DFT results

According to r2SCAN+rVV10, orthorhombic Pb$_3$SnTe$_4$ [Pmn2$_1$] has a mean Bader basin volume V$_{Bader}$ of Pb of 31.9 Å^3, a mean Bader basin volume V$_{Bader}$ of Sn of 33.1 Å^3 and a mean Bader basin volume V$_{Bader}$ of Te of 46.3 Å^3.
At the r2SCAN+U level, NiSeO3·2H2O [P21/c] shows a 2p orbital population per O atom (occupied states) of 5.0 and an occupied O 2p band centre relative to the VBM of -3.37 eV.
At the DFT-r2SCAN level, tetragonal Ca$_2$Au$_3$Zn$_4$In [P-4m2] (remark: metallic, and in good metals electrons carry most of the heat) shows a Pugh's ratio B/G of 5.01, a longitudinal acoustic velocity of 3.34 km s⁻¹, a transverse sound velocity of 1.33 km s⁻¹, a mean sound velocity v$_m$ of 1.50 km s⁻¹, a T$_{Debye}$ of 164 K and a lower limit of lattice thermal conductivity of 0.45 W/m·K.
According to r2SCAN+U+rVV10, tetragonal Tl$_2$VCl$_4$ [I4/mmm] has a volume per atom of 27.0 Å^3/atom.
According to DFT-r2SCAN, BaSi2TeO8 [C2/m] has an n-type DOS effective mass of 0.99 mₑ, an effective density of states in the conduction band at 300 K of 2.5e+19 cm⁻³, an energy separation to the next conduction band of 3.07 eV, a hole mass of 2.6 mₑ, a valence band DOS mass of 4.1 mₑ and a valence-band effective DOS at 300 K of 2.1e+20 cm⁻³.
At the r2SCAN+U level, monoclinic V(BF$_4$)F [C2/c] shows a D$_{calc}$ of 2.83 g/cm^3.
At the DFT-r2SCAN level, orthorhombic CaSbO$_2$I [Cmcm] shows a 5s orbital population per Sb atom (occupied states) of 1.6, an occupied Sb 5s band centre relative to the VBM of -6.53 eV, a 5p orbital population per Sb atom (occupied states) of 1.6, an occupied Sb 5p band centre relative to the VBM of -3.99 eV, a 2p orbital population per O atom (occupied states) of 5.1 and an occupied O 2p band centre relative to the VBM of -3.53 eV.
At the DFT-r2SCAN level, MgZrN2 [R-3m] shows an incompressibility of 190 GPa.